Computed values

[DFT-PBEsol] GaInSc2O6 (R3), (0001) biaxial strain, ε = -2.4%: (0001) out-of-plane strain = 2.413 %